When an isolated pair of neutral Na and Zr atoms (lowest electronic state found) is calculated with scalar-relativistic r²SCAN, the highest occupied orbital energy (1.8 Å apart) is -3.55 eV, the highest occupied orbital energy (2 Å apart) is -3.50 eV, the highest occupied orbital energy (2.2 Å apart) is -3.38 eV, the highest occupied orbital energy (2.4 Å apart) is -3.23 eV, the highest occupied orbital energy (2.6 Å apart) is -3.10 eV and the highest occupied orbital energy (2.8 Å apart) is -2.99 eV.
When a two-atom system of uncharged Al and Bi in free space (best candidate found for the electronic ground state) is calculated with scalar-relativistic r²SCAN, the highest occupied orbital energy (0.25 Å apart) is -2.18 eV, the highest occupied orbital energy (0.3 Å apart) is -1.57 eV, the highest occupied orbital energy (0.35 Å apart) is -1.54 eV, the highest occupied orbital energy (0.4 Å apart) is -1.39 eV, the highest occupied orbital energy (0.45 Å apart) is -2.56 eV and the highest occupied orbital energy (0.5 Å apart) is -2.50 eV.
We ran scalar-relativistic r²SCAN on a two-atom system of uncharged Fe and Te in free space (best candidate found for the electronic ground state) and found that its highest occupied orbital energy (2.2 Å apart) is -5.01 eV.
We ran scalar-relativistic r²SCAN on a two-atom system of uncharged H and Os in free space (best candidate found for the electronic ground state) and found that its highest occupied orbital energy (0.07 Å apart) is -4.92 eV, its highest occupied orbital energy (0.1 Å apart) is -4.94 eV, its highest occupied orbital energy (0.125 Å apart) is -4.91 eV, its highest occupied orbital energy (0.15 Å apart) is -5.28 eV, its highest occupied orbital energy (0.2 Å apart) is -5.27 eV and its highest occupied orbital energy (0.25 Å apart) is -5.29 eV.
When a two-atom system of uncharged Cu and Cs in free space (best candidate found for the electronic ground state) is calculated with scalar-relativistic r²SCAN, the highest occupied orbital energy (2.4 Å apart) is -3.39 eV.
When a two-atom system of uncharged Mg and Br in free space (best candidate found for the electronic ground state) is calculated with scalar-relativistic r²SCAN, the highest occupied orbital energy (0.5 Å apart) is -1.93 eV, the highest occupied orbital energy (0.7 Å apart) is -2.23 eV, the highest occupied orbital energy (0.8 Å apart) is -2.59 eV, the highest occupied orbital energy (0.9 Å apart) is -2.77 eV, the highest occupied orbital energy (1 Å apart) is -2.93 eV and the highest occupied orbital energy (1.1 Å apart) is -3.13 eV.
When a two-atom system of uncharged Ti and V in free space (best candidate found for the electronic ground state) is calculated with scalar-relativistic r²SCAN, the highest occupied orbital energy (0.2 Å apart) is -4.30 eV, the highest occupied orbital energy (0.25 Å apart) is -4.09 eV, the highest occupied orbital energy (0.3 Å apart) is -2.96 eV, the highest occupied orbital energy (0.35 Å apart) is -3.04 eV, the highest occupied orbital energy (0.4 Å apart) is -2.86 eV and the highest occupied orbital energy (0.45 Å apart) is -2.67 eV.
We ran scalar-relativistic r²SCAN on an isolated pair of neutral Ni and I atoms (lowest electronic state found) and found that its highest occupied orbital energy (1.3 Å apart) is -5.69 eV, its highest occupied orbital energy (1.4 Å apart) is -5.36 eV, its highest occupied orbital energy (1.5 Å apart) is -5.17 eV, its highest occupied orbital energy (1.6 Å apart) is -5.04 eV, its highest occupied orbital energy (1.8 Å apart) is -4.95 eV and its highest occupied orbital energy (2 Å apart) is -4.85 eV.
We ran scalar-relativistic r²SCAN on an isolated pair of neutral N and Bi atoms (lowest electronic state found) and found that its highest occupied orbital energy (1.1 Å apart) is -3.21 eV, its highest occupied orbital energy (1.2 Å apart) is -4.05 eV, its highest occupied orbital energy (1.3 Å apart) is -4.80 eV, its highest occupied orbital energy (1.4 Å apart) is -5.38 eV, its highest occupied orbital energy (1.5 Å apart) is -5.81 eV and its highest occupied orbital energy (1.6 Å apart) is -6.13 eV.
We ran scalar-relativistic r²SCAN on a two-atom system of uncharged Li and W in free space (best candidate found for the electronic ground state) and found that its highest occupied orbital energy (0.125 Å apart) is -5.23 eV, its highest occupied orbital energy (0.15 Å apart) is -5.18 eV, its highest occupied orbital energy (0.2 Å apart) is -5.16 eV, its highest occupied orbital energy (0.25 Å apart) is -5.20 eV, its highest occupied orbital energy (0.3 Å apart) is -5.19 eV and its highest occupied orbital energy (0.35 Å apart) is -4.88 eV.
When a two-atom system of uncharged K and Ta in free space (best candidate found for the electronic ground state) is calculated with scalar-relativistic r²SCAN, the highest occupied orbital energy (1.3 Å apart) is -3.95 eV, the highest occupied orbital energy (1.4 Å apart) is -3.80 eV, the highest occupied orbital energy (1.5 Å apart) is -3.44 eV, the highest occupied orbital energy (1.6 Å apart) is -3.21 eV, the highest occupied orbital energy (1.8 Å apart) is -3.00 eV and the highest occupied orbital energy (2 Å apart) is -2.98 eV.
We ran scalar-relativistic r²SCAN on a two-atom system of uncharged He and Te in free space (best candidate found for the electronic ground state) and found that its highest occupied orbital energy (2.4 Å apart) is -5.41 eV, its highest occupied orbital energy (2.6 Å apart) is -5.44 eV, its highest occupied orbital energy (2.8 Å apart) is -5.45 eV and its highest occupied orbital energy (3 Å apart) is -5.47 eV.
When a two-atom system of uncharged H and Ag in free space (best candidate found for the electronic ground state) is calculated with scalar-relativistic r²SCAN, the highest occupied orbital energy (0.6 Å apart) is -5.81 eV, the highest occupied orbital energy (0.7 Å apart) is -5.83 eV, the highest occupied orbital energy (0.8 Å apart) is -5.86 eV, the highest occupied orbital energy (0.9 Å apart) is -5.87 eV, the highest occupied orbital energy (1 Å apart) is -5.88 eV and the highest occupied orbital energy (1.1 Å apart) is -5.89 eV.
We ran scalar-relativistic r²SCAN on a two-atom system of uncharged Co and Zn in free space (best candidate found for the electronic ground state) and found that its highest occupied orbital energy (0.6 Å apart) is -6.51 eV, its highest occupied orbital energy (0.7 Å apart) is -6.54 eV, its highest occupied orbital energy (0.8 Å apart) is -5.43 eV, its highest occupied orbital energy (0.9 Å apart) is -4.81 eV, its highest occupied orbital energy (1 Å apart) is -4.30 eV and its highest occupied orbital energy (1.1 Å apart) is -4.10 eV.
When a two-atom system of uncharged K and Zr in free space (best candidate found for the electronic ground state) is calculated with scalar-relativistic r²SCAN, the highest occupied orbital energy (0.6 Å apart) is -4.57 eV, the highest occupied orbital energy (0.7 Å apart) is -3.54 eV, the highest occupied orbital energy (0.8 Å apart) is -4.07 eV, the highest occupied orbital energy (0.9 Å apart) is -4.53 eV, the highest occupied orbital energy (1 Å apart) is -4.36 eV and the highest occupied orbital energy (1.1 Å apart) is -4.21 eV.
When a two-atom system of uncharged S and Co in free space (best candidate found for the electronic ground state) is calculated with scalar-relativistic r²SCAN, the highest occupied orbital energy (1.8 Å apart) is -5.56 eV.
When an isolated pair of neutral Al and Hg atoms (lowest electronic state found) is calculated with scalar-relativistic r²SCAN, the highest occupied orbital energy (2 Å apart) is -3.92 eV, the highest occupied orbital energy (2.2 Å apart) is -3.78 eV, the highest occupied orbital energy (2.4 Å apart) is -3.65 eV and the highest occupied orbital energy (2.6 Å apart) is -3.55 eV.
When a two-atom system of uncharged In and Ta in free space (best candidate found for the electronic ground state) is calculated with scalar-relativistic r²SCAN, the highest occupied orbital energy (0.9 Å apart) is -3.51 eV, the highest occupied orbital energy (1 Å apart) is -4.49 eV, the highest occupied orbital energy (1.1 Å apart) is -4.64 eV, the highest occupied orbital energy (1.2 Å apart) is -4.44 eV, the highest occupied orbital energy (1.3 Å apart) is -4.30 eV and the highest occupied orbital energy (1.4 Å apart) is -4.21 eV.
When an isolated pair of neutral He and Lu atoms (lowest electronic state found) is calculated with scalar-relativistic r²SCAN, the highest occupied orbital energy (0.1 Å apart) is -4.25 eV, the highest occupied orbital energy (0.125 Å apart) is -4.25 eV, the highest occupied orbital energy (0.15 Å apart) is -4.23 eV, the highest occupied orbital energy (0.2 Å apart) is -4.22 eV, the highest occupied orbital energy (0.25 Å apart) is -4.27 eV and the highest occupied orbital energy (0.3 Å apart) is -4.37 eV.
We ran scalar-relativistic r²SCAN on an isolated pair of neutral Ba and Re atoms (lowest electronic state found) and found that its highest occupied orbital energy (0.9 Å apart) is -2.33 eV, its highest occupied orbital energy (1 Å apart) is -2.74 eV, its highest occupied orbital energy (1.1 Å apart) is -3.94 eV, its highest occupied orbital energy (1.2 Å apart) is -5.08 eV, its highest occupied orbital energy (1.3 Å apart) is -4.51 eV and its highest occupied orbital energy (1.4 Å apart) is -4.35 eV.
When a two-atom system of uncharged C and Hf in free space (best candidate found for the electronic ground state) is calculated with scalar-relativistic r²SCAN, the highest occupied orbital energy (0.5 Å apart) is -2.83 eV, the highest occupied orbital energy (0.6 Å apart) is -2.31 eV, the highest occupied orbital energy (0.7 Å apart) is -3.35 eV, the highest occupied orbital energy (0.8 Å apart) is -3.53 eV, the highest occupied orbital energy (0.9 Å apart) is -3.47 eV and the highest occupied orbital energy (1 Å apart) is -3.51 eV.
We ran scalar-relativistic r²SCAN on an isolated pair of neutral Zr and Au atoms (lowest electronic state found) and found that its highest occupied orbital energy (1.4 Å apart) is -3.89 eV, its highest occupied orbital energy (1.5 Å apart) is -3.71 eV, its highest occupied orbital energy (1.6 Å apart) is -3.50 eV, its highest occupied orbital energy (1.8 Å apart) is -3.22 eV, its highest occupied orbital energy (2 Å apart) is -3.26 eV and its highest occupied orbital energy (2.2 Å apart) is -3.42 eV.
When an isolated pair of neutral Ne atoms (lowest electronic state found) is calculated with scalar-relativistic r²SCAN, the highest occupied orbital energy (1.4 Å apart) is -8.42 eV, the highest occupied orbital energy (1.5 Å apart) is -9.72 eV, the highest occupied orbital energy (1.6 Å apart) is -10.70 eV, the highest occupied orbital energy (1.8 Å apart) is -12.00 eV, the highest occupied orbital energy (2 Å apart) is -12.76 eV and the highest occupied orbital energy (2.2 Å apart) is -13.22 eV.
When an isolated pair of neutral Y and Ta atoms (lowest electronic state found) is calculated with scalar-relativistic r²SCAN, the highest occupied orbital energy (1.4 Å apart) is -3.73 eV, the highest occupied orbital energy (1.5 Å apart) is -3.58 eV, the highest occupied orbital energy (1.6 Å apart) is -3.28 eV, the highest occupied orbital energy (1.8 Å apart) is -2.85 eV, the highest occupied orbital energy (2 Å apart) is -3.42 eV and the highest occupied orbital energy (2.2 Å apart) is -3.22 eV.
When a two-atom system of uncharged Mn and Zr in free space (best candidate found for the electronic ground state) is calculated with scalar-relativistic r²SCAN, the highest occupied orbital energy (0.6 Å apart) is -2.83 eV, the highest occupied orbital energy (0.7 Å apart) is -2.91 eV, the highest occupied orbital energy (0.8 Å apart) is -3.08 eV, the highest occupied orbital energy (0.9 Å apart) is -3.00 eV, the highest occupied orbital energy (1 Å apart) is -2.96 eV and the highest occupied orbital energy (1.1 Å apart) is -2.96 eV.
When a two-atom system of uncharged Ti and Ga in free space (best candidate found for the electronic ground state) is calculated with scalar-relativistic r²SCAN, the highest occupied orbital energy (0.6 Å apart) is -2.60 eV, the highest occupied orbital energy (0.7 Å apart) is -3.08 eV, the highest occupied orbital energy (0.8 Å apart) is -3.02 eV, the highest occupied orbital energy (0.9 Å apart) is -3.24 eV, the highest occupied orbital energy (1 Å apart) is -3.25 eV and the highest occupied orbital energy (1.1 Å apart) is -3.78 eV.
We ran scalar-relativistic r²SCAN on a two-atom system of uncharged O and Se in free space (best candidate found for the electronic ground state) and found that its highest occupied orbital energy (1 Å apart) is -4.33 eV, its highest occupied orbital energy (1.1 Å apart) is -4.60 eV, its highest occupied orbital energy (1.2 Å apart) is -4.92 eV, its highest occupied orbital energy (1.3 Å apart) is -5.28 eV, its highest occupied orbital energy (1.4 Å apart) is -5.65 eV and its highest occupied orbital energy (1.5 Å apart) is -6.01 eV.
We ran scalar-relativistic r²SCAN on a two-atom system of uncharged In and Pb in free space (best candidate found for the electronic ground state) and found that its highest occupied orbital energy (0.9 Å apart) is -1.54 eV, its highest occupied orbital energy (1 Å apart) is -2.85 eV, its highest occupied orbital energy (1.1 Å apart) is -5.93 eV, its highest occupied orbital energy (1.2 Å apart) is -6.08 eV, its highest occupied orbital energy (1.3 Å apart) is -5.77 eV and its highest occupied orbital energy (1.4 Å apart) is -5.43 eV.
We ran scalar-relativistic r²SCAN on an isolated pair of neutral N and W atoms (lowest electronic state found) and found that its highest occupied orbital energy (0.5 Å apart) is -3.83 eV, its highest occupied orbital energy (0.6 Å apart) is -3.86 eV, its highest occupied orbital energy (0.7 Å apart) is -3.69 eV, its highest occupied orbital energy (0.8 Å apart) is -2.76 eV, its highest occupied orbital energy (0.9 Å apart) is -3.71 eV and its highest occupied orbital energy (1 Å apart) is -4.08 eV.
When a two-atom system of uncharged Se and Bi in free space (best candidate found for the electronic ground state) is calculated with scalar-relativistic r²SCAN, the highest occupied orbital energy (0.8 Å apart) is -2.42 eV, the highest occupied orbital energy (0.9 Å apart) is -2.31 eV, the highest occupied orbital energy (1 Å apart) is -2.34 eV, the highest occupied orbital energy (1.1 Å apart) is -2.46 eV, the highest occupied orbital energy (1.2 Å apart) is -2.61 eV and the highest occupied orbital energy (1.3 Å apart) is -2.76 eV.
When a two-atom system of uncharged C and Ni in free space (best candidate found for the electronic ground state) is calculated with scalar-relativistic r²SCAN, the highest occupied orbital energy (0.35 Å apart) is -6.09 eV, the highest occupied orbital energy (0.4 Å apart) is -5.90 eV, the highest occupied orbital energy (0.45 Å apart) is -5.80 eV, the highest occupied orbital energy (0.5 Å apart) is -5.48 eV, the highest occupied orbital energy (0.6 Å apart) is -4.16 eV and the highest occupied orbital energy (0.7 Å apart) is -4.02 eV.
We ran scalar-relativistic r²SCAN on a two-atom system of uncharged Si and Tc in free space (best candidate found for the electronic ground state) and found that its highest occupied orbital energy (0.5 Å apart) is -4.02 eV, its highest occupied orbital energy (0.6 Å apart) is -4.11 eV, its highest occupied orbital energy (0.7 Å apart) is -3.76 eV, its highest occupied orbital energy (0.8 Å apart) is -3.60 eV, its highest occupied orbital energy (0.9 Å apart) is -3.60 eV and its highest occupied orbital energy (1 Å apart) is -3.74 eV.